[AM05] AlInPAs (I212121) (remark: doubtful: it includes the strain energy of another functional's geometry): enthalpy of mixing ΔH_mix from the P-4m2 end members In2PAs and Al2PAs = 0.891 meV atom⁻¹